crystal	case	method	remark	result
a-HfO2/a-InGaZn4O7 interface with a nearby oxygen vacancy	0.6 Å into the a-InGaZn4O7 from interface 1	HISS	one site in one model; one charge is only metastable; the glass itself may hold the carrier; the defect moves or rebonds away from this site; a lower state of another sort isn't counted; a lower structure may be missing; the same calculation in HSE06 missed its lab check	transition level above valence band of amorphous InGaZn4O7 (+2/0) 3.87 eV
C on O's site with added H near the interface of amorphous Al2O3 on amorphous InGaZn4O7	0.3 Å into the amorphous Al2O3 from interface 1	r2SCAN	one site in one model; a metastable level in HSE06; includes a wider rearrangement of the stack; the same calculation in HSE06 missed its lab check	transition level above valence band of amorphous InGaZn4O7 (+4/+3) 0.09 eV